Computed values

- amorphous In-Ga-Zn oxide (In:Ga:Zn = 1:4:1), O atom (bonded to 1 In and 2 Ga at 1.82 to 2.07 Å), defect-free, quenched sample 1: r²SCAN (remark: such values missed their lab check; a learned potential made the glass) ¹⁷O C_Q 6.41 MHz, EFG tensor asymmetry 0.41
- amorphous In-Zn oxide (In:Zn = 5:1), O atom (bonded to 3 In; 3.23 Å from the defect) at an O vacancy (charge +2; the missing O was bonded to 3 In; nearest metals In at 2.0 Å, In at 2.3 Å, In at 2.7 Å, In at 3.2 Å and In at 3.3 Å): r²SCAN (remark: such values missed their lab check; a learned potential made the glass) ¹⁷O C_Q 5.73 MHz, EFG tensor asymmetry 0.86
- InGaZnO4 quenched into the amorphous state at 270 K ps⁻¹, O atom (bonded to 1 In, 1 Ga and 1 Zn; 3.39 Å from the defect) at interstitial H (charge -1; as a hydroxyl; nearest metals Ga at 2.3 Å, Ga at 2.8 Å, In at 3.3 Å, In at 3.3 Å and In at 3.6 Å): r²SCAN (remark: such values missed their lab check; a learned potential made the glass; metals trap two of the electrons, and in HSE06 such forms are almost never as stable as charge +1) ¹⁷O C_Q 4.31 MHz, EFG tensor asymmetry 0.45
- amorphous In-Ga oxide (In:Ga = 1:1), O atom (bonded to 2 In and 1 Ga; to 3 In and 1 Ga without the defect; 1.67 Å from the defect) at an O vacancy (charge +2; the missing O was bonded to 3 In; nearest metals In at 1.9 Å, In at 2.3 Å, In at 2.4 Å, In at 3.1 Å and Ga at 3.2 Å): r²SCAN (remark: such values missed their lab check; a learned potential made the glass; the sign means little, as η is near 1) ¹⁷O C_Q 4.56 MHz, EFG tensor asymmetry 0.94
- amorphous In-Ga-Zn-O (In:Ga:Zn = 4:1:1), O atom (neighbours Ga at 1.90 Å (which has 4 O), In at 2.15 Å (5 O), In at 2.26 Å (5 O), In at 2.30 Å (6 O); 3.95 Å from the defect) at an O vacancy holding one H (charge +1; as H on metal; the missing O was bonded to 2 In, 1 Ga and 1 Zn; nearest metals In at 2.1 Å, Ga at 2.1 Å, In at 2.2 Å, Zn at 2.4 Å and Zn at 3.4 Å): r²SCAN (remark: such values missed their lab check; a learned potential made the glass) ¹⁷O C_Q -2.85 MHz, EFG tensor asymmetry 0.76
- amorphous In-Ga-Zn-O (In:Ga:Zn = 2:1:1), O atom (bonded to 2 In, 1 Ga and 1 Zn; 2.63 Å from the defect) at an O vacancy (charge +2; the missing O was bonded to 2 In and 2 Ga; nearest metals In at 2.2 Å, In at 2.5 Å, Ga at 2.5 Å, Ga at 2.6 Å and In at 3.0 Å): LAK on r2SCAN geometries (remark: such values missed their lab check; a learned potential made the glass; includes a lasting rearrangement of the glass) ¹⁷O C_Q -3.44 MHz
- indium gallium oxide (amorphous, 1 In per 5 Ga), O atom (bonded to 1 In and 2 Ga; 3.27 Å from the defect) at an O vacancy holding one H (charge -1; as H on metal; the missing O was bonded to 3 Ga; nearest metals Ga at 1.6 Å, In at 1.8 Å, Ga at 2.1 Å, Ga at 3.1 Å and Ga at 3.4 Å): HSE06 on r2SCAN geometries (remark: such values missed their lab check; a learned potential made the glass; metals trap two of the electrons, and in HSE06 such forms are almost never as stable as charge +1) ¹⁷O C_Q 5.15 MHz
- amorphous In-Ga-Zn-O (In:Ga:Zn = 3:1:1), O atom (bonded to 2 In and 1 Zn; 2.57 Å from the defect) at interstitial H (charge -1; as H on metal; nearest metals In at 1.8 Å, Zn at 1.9 Å, Ga at 2.7 Å, In at 2.9 Å and In at 3.3 Å): LAK on r2SCAN geometries (remark: such values missed their lab check; a learned potential made the glass; usually not the lowest form at this charge) ¹⁷O C_Q 4.81 MHz
- amorphous In-Ga-Zn oxide (In:Ga:Zn = 2:1:2), O atom (bonded to 2 In and 1 Zn; 3.34 Å from the defect) at interstitial H (charge +1; as a hydroxyl; nearest metals In at 2.6 Å, Zn at 2.7 Å, In at 2.7 Å, In at 2.7 Å and In at 2.8 Å): LAK on r2SCAN geometries (remark: such values missed their lab check; a learned potential made the glass) ¹⁷O C_Q 3.85 MHz
- indium zinc oxide (amorphous, 1 In per 2 Zn), O atom (bonded to 3 In and 1 Zn; 3.14 Å from the defect) at an O vacancy holding two H (charge +2; as one H on metal and a hydroxyl; the missing O was bonded to 2 In and 2 Zn; nearest metals Zn at 1.9 Å, In at 2.0 Å, In at 2.3 Å, Zn at 3.0 Å and Zn at 3.5 Å): r²SCAN (remark: such values missed their lab check; a learned potential made the glass) ¹⁷O C_Q 1.94 MHz, EFG tensor asymmetry 0.77
- indium zinc oxide (amorphous, 1 In per 5 Zn), O atom (bonded to 4 Zn; 2.68 Å from the defect) at an O vacancy holding two H (charge 0; as two H on metals; the missing O was bonded to 1 In and 3 Zn; nearest metals Zn at 2.0 Å, Zn at 2.1 Å, In at 2.4 Å, Zn at 2.6 Å and Zn at 2.6 Å): LAK on r2SCAN geometries (remark: such values missed their lab check; a learned potential made the glass) ¹⁷O C_Q 2.03 MHz
- amorphous In-Ga-Zn oxide (In:Ga:Zn = 1:2:1), O atom (bonded to 2 In and 2 Ga at 1.86 to 2.32 Å), defect-free, quenched sample 3: r2SCAN with semicore states (remark: such values missed their lab check; a learned potential made the glass) ¹⁷O C_Q 2.27 MHz